Computed values

MACE-MPA-0+D3(BJ) (machine-learned potential) run on trigonal CdZnO2 in P3m1, No. 156, +2% equibiaxial strain in (0001) (remark: without LO-TO splitting) finished: highest zone-center phonon frequency = 510 cm⁻¹
LDA run on orthorhombic WMoO6 in Pmm2, No. 25 (remark: without LO-TO splitting) finished: highest zone-center phonon frequency = 999 cm⁻¹
PBEsol run on tetragonal KZn4As3 in P4/mmm, No. 123 (remark: without LO-TO splitting) finished: highest zone-center phonon frequency = 228 cm⁻¹
PET-OMat-S (machine-learned potential) run on tetragonal CoVSi2 in P4/mmm, No. 123 (remark: without LO-TO splitting) finished: highest zone-center phonon frequency = 397 cm⁻¹
SevenNet-0 (machine-learned potential) run on tetragonal NiCoAl2 in P4/mmm, No. 123 (remark: without LO-TO splitting) finished: highest zone-center phonon frequency = 312 cm⁻¹
PBE run on cubic WO3, -3% strain along the [110] axis, no transverse cell relaxation (remark: without LO-TO splitting) finished: highest zone-center phonon frequency = 628 cm⁻¹
PBEsol run on PtAsF, 2D sheet, +3% in-plane uniaxial strain perpendicular to the shortest lattice vector (remark: without LO-TO splitting) finished: highest zone-center phonon frequency = 338 cm⁻¹
PET-OMAD-S (machine-learned potential) run on Ge2BiIn3Te8 in Pm (remark: doubtful: it relaxed to a cell whose proportions differ from the given one's by over 8%; without LO-TO splitting) finished: highest zone-center phonon frequency = 177 cm⁻¹
PBE run on HgMgSeTe in Pmm2 (remark: without LO-TO splitting) finished: highest zone-center phonon frequency = 257 cm⁻¹
MACE-MPA-0 (machine-learned potential) run on rhombohedral Hf2FePt3 in R-3m, No. 166 (remark: without LO-TO splitting) finished: highest zone-center phonon frequency = 309 cm⁻¹
PBEsol run on cubic Sr2HfSnO6 in Fm-3m, No. 225, in the Sr2HfGeO6 lattice (remark: without LO-TO splitting) finished: highest zone-center phonon frequency = 981 cm⁻¹
MACE-MPA-0 (machine-learned potential) run on monoclinic Sc2YLuO6 in Pm, No. 6 (remark: without LO-TO splitting) finished: highest zone-center phonon frequency = 573 cm⁻¹
rigid-ion Morse (force field) run on BaSrCaMgSn2O8 in P3m1 (remark: without LO-TO splitting) finished: highest zone-center phonon frequency = 877 cm⁻¹
PET-OMat-S (machine-learned potential) run on monoclinic Ta4WMo3N8 in C2/m, No. 12 (remark: without LO-TO splitting) finished: highest zone-center phonon frequency = 595 cm⁻¹
MACE-MPA-0 (machine-learned potential) run on hexagonal Ru6GeSi2 in P-62m, No. 189 (remark: without LO-TO splitting) finished: highest zone-center phonon frequency = 417 cm⁻¹
MACE-MPA-0 (machine-learned potential) run on monoclinic RuPdNi2Ge4 in Pm, No. 6 (remark: without LO-TO splitting) finished: highest zone-center phonon frequency = 254 cm⁻¹